DFT results

DFT (PBEsol) predicts that Ag_Mg in tetragonal MgLu₂S₄ (I4₁/amd) (sublattice concentration 1/4) has a substitution energy E_sub of 3.53 eV.

PBE+D3(BJ) gives Al substituting for Cd (next to 6 Se) in Cd3SSe2 (P-3m1) (1 in 12) a substitution energy E_sub of -0.65 eV.

vdW-DF-cx gives Pb_In in hexagonal InTe (P6₃/mmc) (-1.2% biaxial strain in the (0001) plane, 1/16 doping) (remark: doubtful: it includes the strain energy of another functional's geometry) a substitution energy E_sub of 0.90 eV.

DFT (PBEsol) predicts that W_Nb in hexagonal NbMoB₄ (P6/mmm) (sublattice concentration 1/4) has a substitution energy E_sub of 1.89 eV.

MACE-MPA-0 (machine-learned potential) predicts that Ga_Zn in cubic ordered ZnSe₀.₂₅S₀.₇₅ (P4̄3m) (sublattice concentration 1/16) has a substitution energy E_sub of 0.56 eV.

DFT (PBEsol) gives Hf_Sc in rhombohedral YScIn₂N₄ (R3̄m) (sublattice concentration 1/4) a substitution energy E_sub of 1.04 eV.

DFT (PBEsol) gives Ga_Ge in monoclinic ordered Ge₀.₂₅Si₀.₇₅ (C2/m) (sublattice concentration 1/8) a substitution energy E_sub of 0.60 eV.

DFT (PBEsol) gives P_Se in trigonal Sn₃SeTe₂ (P3̄m1) (-0.75% biaxial strain in the (0001) plane (cubic {111}), 1 in 4 substituted) a substitution energy E_sub of 0.98 eV.